{"compound": "ordered In0.5Al0.5Sb", "space_group": "R3m", "method": "GLLB-SC", "calculated minimum direct band gap [eV]": 0.959}
{"compound": "titanium nickel antimonide (TiNi5Sb)", "space_group": "P4/mmm", "method": "SG4", "density of states within about 0.2 eV of the Fermi energy [states/eV per atom]": 0.638}
{"compound": "HfNbTi2N4", "space_group": "I4/mmm", "method": "HSE", "density of states within about 0.2 eV of the Fermi energy [states/eV per atom]": 0.355}
{"compound": "titanium tantalum antimonide (TiTaSb)", "space_group": "I4/mmm", "system": "+1.8% shear strain between [001] and [110]", "method": "r²SCAN", "minimum optical phonon frequency ω_min at the Γ point (imaginary modes negative) [cm^-1]": 98.75}
{"compound": "Fe-Co-Pt-Ni compound Fe2CoPtNi2", "space_group": "P4mm", "system": "-0.8% biaxial strain in the (110) plane", "method": "optB88-vdW", "magnetic moment per atom [Bohr magnetons per atom]": 1.43}
{"compound": "Au3Rh", "space_group": "Pm-3m", "method": "GGA-PBEsol", "Hill-averaged Poisson ratio": 0.422, "longitudinal acoustic velocity (polycrystalline average) [km s⁻¹]": 3.666, "speed of sound (shear waves, polycrystal) [km s⁻¹]": 1.345, "θD^el [K]": 180.1}
{"compound": "La-Ag-Zn compound LaAg2Zn2", "space_group": "Fmmm", "method": "GGA-PBEsol", "cell parameter a [angstrom]": 6.037, "lattice parameter b [angstrom]": 6.044, "unit cell dimension c [angstrom]": 11.00, "crystallographic density Dx [g/cm^3]": 8.031, "mean distance to the closest neighbouring atom [angstrom]": 2.690, "avg. distance from Zn to its 5 NNs [angstrom]": 2.589}
{"compound": "HgZn4Te5", "space_group": "R3m", "system": "at 2 GPa", "method": "Stillinger-Weber (force field)", "volume [Å³ per atom]": 28.3}